HSE06-D3//r2SCAN+rVV10 run on Si2H6 adsorbed at the hydroxylated (111) facet of bixbyite-structured Y2O3 bearing 3.1 bridging OH groups per nm², coverage 0.52 per nm², intact (remark: not checked against measurements) finished: adsorption energy (negative if bound) = -1.45 eV
rev-vdW-DF2 run on CH3CH2CH2CH3/Al3Sc(111) with mixed Al/Sc termination (remark: this method missed its lab check) finished: adsorption energy (negative if bound) = -0.43 eV, formation energy (against CH4(g) and H2(g)) = 1.53 eV
r2SCAN+rVV10 run on SiH3 adsorbate on a hydroxylated α-Al2O3(0001) surface with a bridging OH coverage of 15.3 per nm², coverage 0.73 per nm², intact (remark: not checked against measurements) finished: adsorption energy (negative if bound) = -0.30 eV
vdW-DF2 run on NEtMe2 adsorbed on bare Cu(111), coverage 1.14 per nm², intact (remark: the same calculation in r2SCAN+rVV10 missed its lab check) finished: adsorption energy (negative if bound) = -0.59 eV
r2SCAN+rVV10 run on NH3 on an a-SiO2 surface with an OH density of 4.1 nm⁻², coverage 0.69 per nm², intact (remark: this method missed its lab check; one small patch, and a learned potential made the glass; the surface is metastable, as it has a lower form) finished: adsorption energy (negative if bound) = -0.90 eV
optB88-vdW//rev-vdW-DF2 run on CH3CH2CH3/IrAl(110) with mixed Al/Ir termination (remark: the same calculation in rev-vdW-DF2 missed its lab check) finished: adsorption energy (negative if bound) = -0.41 eV, formation energy (against CH4(g) and H2(g)) = 0.93 eV
ωB97M-V//r2SCAN+rVV10 run on SiH3(NMe2) adsorbed on hydroxylated monoclinic HfO2(-111), with 2.3 terminal OH, 2.3 bridging OH and 2.3 H2O per nm², coverage 0.76 per nm², intact (remark: not checked against measurements) finished: adsorption energy (negative if bound) = -1.01 eV
rev-vdW-DF2 run on SiH4 adsorbed on the Cl-precovered (8.5 nm⁻²), Co/Si-terminated CoSi(100) surface, 1.17 nm² cell (remark: this method missed its lab check on clean surfaces; the surface itself rearranges) finished: adsorption energy (negative if bound) = -0.20 eV
r2SCAN+rVV10 run on Ti(OiPr)4 adsorbed on a free monolayer of MoS2, with one top S in 16 missing, coverage 0.72 per nm², intact (remark: not checked against measurements) finished: adsorption energy (negative if bound) = -1.07 eV
rev-vdW-DF2//r2SCAN+rVV10 run on ethyl mercaptan adsorbed on a bare GaN(10-10) surface, coverage 1.01 per nm², intact (remark: not checked against measurements; at best metastable, as a reacted form is lower in r2SCAN+rVV10) finished: adsorption energy (negative if bound) = -1.17 eV
rev-vdW-DF2//r2SCAN+rVV10 run on single N atom on β-phase Si3N4(0001) with surface densities of 6.0 nm⁻² OH and 6.0 nm⁻² NH, coverage 0.67 per nm² (remark: not checked against measurements; the surface is metastable, as it has a lower form; a bond of the surface opens) finished: adsorption energy (negative if bound) = -1.66 eV, adsorption energy (against half a free N2 molecule) = 3.50 eV
rev-vdW-DF2//r2SCAN+rVV10 run on atomic F adsorbed on Ge(111), with one H on each top Ge atom, coverage 0.80 per nm² (remark: not checked against measurements; a self-trapped state could be lower; the gap nearly closes, so it's sensitive to the cell and method; at best metastable, as a reacted form is lower in r2SCAN+rVV10) finished: adsorption energy (negative if bound) = -3.28 eV, adsorption energy (against half a free F2 molecule) = -2.10 eV
optB88-vdW//rev-vdW-DF2 run on CH3C(CH2)NH2/NiAl(110) with mixed Al/Ni termination (remark: the same calculation in rev-vdW-DF2 missed its lab check) finished: adsorption energy (negative if bound) = -0.97 eV, formation energy (against CH4(g), NH3(g) and H2(g)) = 2.25 eV
rev-vdW-DF2//r2SCAN+rVV10 run on Sn(NMe2)4 adsorbed on Si(100)-(2×1), with one Cl on each dimer atom, coverage 0.85 per nm², intact (remark: not checked against measurements; the gap nearly closes, so it's sensitive to the cell and method; at best metastable, as a reacted form is lower in r2SCAN+rVV10) finished: adsorption energy (negative if bound) = -0.54 eV
RPBE-D3//r2SCAN+rVV10 run on SiH4 on an a-Ta2O5 surface with an OH density of 4.7 nm⁻², coverage 0.79 per nm², intact (remark: not checked against measurements; one small patch, and a learned potential made the glass; the surface is metastable, as it has a lower form) finished: adsorption energy (negative if bound) = -0.38 eV
rev-vdW-DF2 run on Mo(111) with adsorbed SiF2 (remark: this method missed its lab check) finished: adsorption energy (negative if bound) = -3.01 eV, formation energy (against HF(g), SiH4(g) and H2(g)) = -4.10 eV